Simulation summary

When MoCo2CuAl4 [R-3m] is calculated with MACE-MPA-0 (machine-learned potential), the atomic volume is 12.8 Å³/atom.

When Ba2MgCd4Al3 [P-4m2] is calculated with PBEsol, the atomic volume is 25.6 Å³/atom.

We ran MACE-MPA-0 (machine-learned potential) on Hg2Mg3S4Se [I-4m2] and found that its atomic volume is 25.6 Å³/atom.

When K6Fe2O5 [Cm] (-0.8% uniaxial strain along [001]) is calculated with r2SCAN, the atomic volume is 19.8 Å³/atom.

When BaSrCa2As2O [I4mm] is calculated with MACE-MPA-0+D3(BJ) (machine-learned potential), the atomic volume is 25.2 Å³/atom.

When BiGa2AlN4 [Ama2] is calculated with HSE06, the atomic volume is 13.0 Å³/atom.

When Y6GeTe3Se2 [C2/m] is calculated with r2SCAN, the atomic volume is 27.0 Å³/atom.

We ran SevenNet-l3i5 (machine-learned potential) on HfZrSi2O8 [P-42m] and found that its atomic volume is 10.5 Å³/atom.

When CdNb2O6 [C2/m] (-1.2% biaxial strain in the (001) plane) is calculated with PBEsol, the atomic volume is 13.0 Å³/atom.

We ran r2SCAN on CoZr4N5 [I4/m] (no spin) and found that its atomic volume is 11.5 Å³/atom.

When Pd3Fe7 [C2/m] is calculated with PBEsol, the atomic volume is 12.5 Å³/atom.

We ran SevenNet-l3i5 (machine-learned potential) on Ba3Ga4Sn2 [C2/m] and found that its atomic volume is 31.6 Å³/atom.